Task: estimate the rev-vdW-DF2//r2SCAN+rVV10 result for BiCl3 on α-cristobalite SiO2(101) with 4.9 single silanols per nm² (non-dissociative adsorption, θ = 0.61 nm⁻²) (remark: the same calculation in r2SCAN+rVV10 missed its lab check).
Answer: ΔE_ads (negative means binding) -0.86 eV